Compound, Space group, System, experimental value, Theory, Remark, Calculated bandgap energy [eV]
Pb₂MnWO₆, Fm-3m, -, -, HSE06, -, 1.7
ScIn₃S₆, R3, -, -, LDA, -, 1.2
PF3, Ama2, at 2 GPa, -, M06-HF, -, 13.5
K₂RuI₆, Fm-3m, -, -, SCAN+rVV10, -, 0.0
15R-SiC, R3m, -1.6% uniaxial strain along [1-100], "unstrained SiC (15R, R3m): band gap = 3.02 eV (0 K, indirect)", OFR2, -, 1.8
ScHfPb, P4/nmm, -, -, HSE06, -, 0.0
InSeO3H, P-1, -, -, HLE16, -, 2.9
Fe₃Cu₄, R3, (10-10) in-plane biaxial strain of +1.5%, -, PBEsol, -, 0.0
C₇H₉NO₆S, P-1, external pressure of 1 GPa, -, r2SCAN+D4, -, 3.4
Fe₅CoAl₂, Pbam, -, -, PBEsol, -, 0.0
Cs₂AuCuTe₂, C2/m, lattice fixed to that of Rb₂AuCuTe₂, -, optB86b-vdW, -, 1.4
Cu₃AgCd₂Si₂Te₈, C2, -, -, OFR2, -, 0.5
HfGeSeTe₃, Cmc2₁, -, -, MS1, -, 0.6
cinnabar (HgS), P3221, -1.5% biaxial strain in the (11-20) plane, unstrained HgS (P3121): band gap = 2.1 eV (red form), r2SCANh, -, 2.4
ZrVSi, P-62m, on the lattice of ZrTiSi, -, PBEsol, -, 0.0
Na₂Hg₂CaBi₂, R-3m, -, -, optB88-vdW, -, 0.0
Sc₂Te₃, Fddd, -, -, r2SCAN, doubtful: so small a gap may close between the k-points, 0.1
TaPt₆Sn, P4/mmm, (001) in-plane biaxial strain of -1.5%, -, HSE06, -, 0.0
Hg3Zn2CdS3Se3, Cm, -, -, HSE06, -, 0.9
Mo₄C₃, R-3m, -, -, HSE12+SOC, -, 0.0
B₃NAs₂, P3m1, -, -, LAK, -, 0.0
LaBiCu₂O₄, P-3m1, -, -, DSH, -, 3.0
ordered Ba₀.₂₅Sr₀.₇₅PtTe, C2/m, -, -, r2SCAN, -, 0.0
InSbSe₃, P3m1, -, "InSbSe3 (α, orthorhombic): band gap = 1.1 eV", LDA, -, 0.4
Pb₂SnZnTe₄, P4/mmm, external pressure of 8 GPa, -, HSE06, -, 0.0
Ca₂Pt₂GaSn₃, Cm, external pressure of 1 GPa, -, r2SCAN, -, 0.0
Ca₅PdAg₄, P4/mmm, -, -, HSE06, -, 0.0
Au9In4, P-43m, "+3% biaxial strain in the (001) plane, other dimensions held", -, r2SCAN+SOC, -, 0.0
Cr₂AlN, P6₃/mmc, -, -, HSEsol, -, 0.0
Ca₆Pt₂Au, P-31m, -, -, LDA (VWN), -, 0.0
Cd2Sn2STe3, P4/mmm, on the lattice of Pb2Sn2STe3, -, HSE06, -, 0.0
TiZrVTe₆, Cm, -, -, HSE06, -, 0.0